Computed values

Crystal	Space group	Case	Theory	Remark	Highest zone-center phonon frequency [cm⁻¹]
In2CuAuTe4	I-42m	-	WC	without LO-TO splitting	177
AuCa2P	Fm-3m	-	PBEsol	without LO-TO splitting	201
TlK2Cl3	Immm	-	SevenNet-0 (machine-learned potential)	without LO-TO splitting	131
NbO	Pm-3m	under uniaxial strain of +1% in the [111] direction	HSE06	without LO-TO splitting	506
MgYZn2Ga	I-4m2	-	PBEsol	without LO-TO splitting	278
Cd2AsBr	I-42d	-	PET-OMAD-S (machine-learned potential)	without LO-TO splitting	246
CaBa4Se5	I4/mmm	constrained to the Ba4CaTe5 lattice	PBEsol	without LO-TO splitting	173
AlGaNP	P3m1	under 1.5 GPa	r²SCAN	without LO-TO splitting	686
Rh2ZnIn	P4/mmm	-2% biaxial strain in the (110) plane	r²SCAN	without LO-TO splitting	234
TaW3	Pmm2	-	EAM (force field)	without LO-TO splitting	272
α-hexacelsian (Al2BaSi2O8)	-	-	r²SCAN	without LO-TO splitting	1181
Ti2Sn3S10	P-3m1	on the lattice of Hf2Sn3S10	HSE06+D3(BJ)	without LO-TO splitting	379